Simulation summary

Q: What does DFT (r2SCAN) give for ZnInGaON2(310) surface (Cc)?
A: The specific surface energy is 1.44 J/m^2.

Task: estimate the DFT (r2SCAN) result for ZnGaAl2SiN5(10-2) surface (P2_1).
Answer: specific surface energy 2.00 J/m^2

Q: What does r²SCAN+rVV10 give for InTh5Te4(11-5) surface (P2/m)?
A: The specific surface energy is 1.07 J/m^2.

Task: estimate the r²SCAN+rVV10 result for the (0001) surface of B3Se2S (P-3m1).
Answer: specific surface energy 0.15 J/m^2